{"compound": "m-HfO2", "system": "Hf-site Zr, N↑ − N↓ equivalent to 0 μB at q = 0 and 1 μB at q = -1", "method": "HSE", "remark": "the host also self-traps holes; such energies were too low in their lab check", "classical (Franck-Condon) emission energy for radiative hole capture at charge -1 [eV]": 4.70}